zincblende AlN was studied in DFT-PBE, where its energy relative to wurtzite equals 21.34 meV atom⁻¹.
Within GFN1-xTB (tight binding), InN [P-6m2] is found to have an energy relative to wurtzite of 387.7 meV atom⁻¹.